First-principles data

At the DFT-LDA level, a free-standing 2D crystal of WSe2 (remark: doubtful: it includes the strain energy of another functional's geometry) shows a ΔHf of -0.5 eV atom⁻¹.

At the LAK level, Hf2PtAl (Pmmm) (remark: doubtful: it includes the strain energy of another functional's geometry) shows a ΔHf of -0.7 eV atom⁻¹.

According to DFT (PBEsol), Hg2PbCdSe4 (P3m1) (superlattice with 1/1 periodicity) has a ΔHf of -0.3 eV atom⁻¹.

At the SevenNet-0 (machine-learned potential) level, AlYO3 (R-3c) shows a ΔHf of -3.3 eV atom⁻¹. As measured, AlYO3 (perovskite, Pnma) has a formation enthalpy of -1813.4 kJ/mol (298 K).

At the DFT-LDA level, SnGe3Se4 (Pm) (remark: doubtful: it includes the strain energy of another functional's geometry) shows a ΔHf of -0.3 eV atom⁻¹.

According to DFT (PBEsol), CuNiMn2Sb2 (P-4m2) has a ΔHf of 0.0 eV atom⁻¹.

According to DFT-LDA, cubic perovskite SnCsBr3 (remark: doubtful: it includes the strain energy of another functional's geometry) has a ΔHf of -1.5 eV atom⁻¹.

According to r2SCAN+D3(BJ), a free-standing 2D crystal of Bi2Te3 (remark: doubtful: it includes the strain energy of another functional's geometry) has a ΔHf of -0.2 eV atom⁻¹.

According to DFT-LDA, CuCoAs2P2 (P-1) (superlattice with 2/2 periodicity) has a ΔHf of -0.2 eV atom⁻¹.

According to PET-OMat-S (machine-learned potential), PdCuAu (P2/c) (superlattice with 2/2 periodicity) has a ΔHf of -0.1 eV atom⁻¹.

According to MACE-MPA-0 (machine-learned potential), MgCdGe2As4 (I-4) (1 + 1 superlattice) has a ΔHf of -0.2 eV atom⁻¹.

According to DFT-LDA, VMoS2Te2 (P3m1) (remark: doubtful: it includes the strain energy of another functional's geometry) has a ΔHf of -0.7 eV atom⁻¹.